crystal & symmetry & theory & result \\
\hline
BiSn2Ba & Cmcm, No. 63 & r2SCAN+rVV10 & per-atom electron population of the occupied Ba(5p) states 6.0; mean energy of the filled barium 5p states measured from the Fermi level -13.62 eV; per-atom electron population of the occupied Sn(5s) states 1.7; mean energy of the filled tin 5s states measured from the Fermi level -6.72 eV; per-atom electron population of the occupied Sn(5p) states 2.7; mean energy of the filled tin 5p states measured from the Fermi level -2.22 eV \\
InMgLiF6 & P4_2nm, No. 102 & r2SCAN & unsigned quadrupole coupling constant (QCC) of Mg 2.93 MHz; frequency of the uppermost Mg NQR line 0.853 MHz; principal component of the electric field gradient at the indium site 4.86 ×10²¹ V/m²; In-site field-gradient asymmetry parameter 0.75; unsigned quadrupole coupling constant (QCC) of In 90.7 MHz; frequency of the uppermost In NQR line 14.4 MHz \\
Pu2Br3F2 & C2/m, No. 12 & r2SCAN+U & cell volume per atom 26 Å3/atom \\
Sc3Mn2Ga6 & Pnma & r2SCAN & magnetization M 0.0 μB/atom \\
GaY2Se & R-3m, No. 166 & r2SCAN & bare conduction-electron plasma energy Ep 3.60 eV; smallest principal Drude plasma energy ħω_p 2.56 eV; lowest plasmon excitation energy 15.05 eV; interband absorption edge 0.36 eV; −ε′/ε″ (633 nm) 0.19; total solar absorptance of an opaque surface 52 % \\
Au2CuSr6 & Pnnm, No. 58 & r2SCAN & N(EF) 0.58 per eV per atom \\
K3Li2PbF9 & P-3m1 & r2SCAN with spin–orbit coupling & electronic band gap at the r2SCAN+SOC level 2.54 eV \\
C10H20Br2GeS4 & P2/c, No. 13 & r2SCAN+rVV10 & bulk elastic modulus 12 GPa \\
MgLaCsSe3 & Cmcm, No. 63 & r2SCAN+rVV10 & hole effective mass along the a axis 1.0 m_0; effective mass of holes in the b direction 4.9 m_0; hole mass parallel to the c-axis 12 m_0 \\
MnCdH2F8 & C2/m, No. 12 & r2SCAN+U+rVV10 & per-atom electron population of the occupied Cd(4d) states 10; normalized first moment of the occupied Cd 4d projected density of states about the VBM -5.25 eV; per-atom electron population of the occupied Mn(3d) states 4.6; normalized first moment of the occupied Mn 3d projected density of states about the VBM -3.51 eV; per-atom electron population of the occupied H(1s) states 0.3; normalized first moment of the occupied H 1s projected density of states about the VBM -6.02 eV \\
W2YCsO8 & P-3m1, No. 164 & HSE06 & calculated band gap 6.2 eV \\
Pd2Ni3Se8 & C2/m, No. 12 & r2SCAN & worst-axis ρ0λ 33.8 ×10⁻¹⁶ Ω m² \\
IrFeNbMg & F-43m, No. 216 & r2SCAN & fractional change in magnetic moment per fractional change in volume 1.70; bulk modulus 159 GPa \\
GaNbTi3 & P2_1/m, No. 11 & r2SCAN & cell volume per atom 17 Å3/atom \\
Ag6Br5F & P3m1, No. 156 & r2SCAN+rVV10 & heat of formation -0.5 eV atom⁻¹ \\
ZnY2Si2 & C2/m, No. 12 & r2SCAN & worst-axis ρ0λ 25.2 ×10⁻¹⁶ Ω m² \\